Simulation summary

| Formula | Symmetry | Method | Volume [Å³ per atom] |
|---|---|---|---|
| LuPdPb intermetallic | P-62m | SevenNet-l3i5 (machine-learned potential) | 22.3 |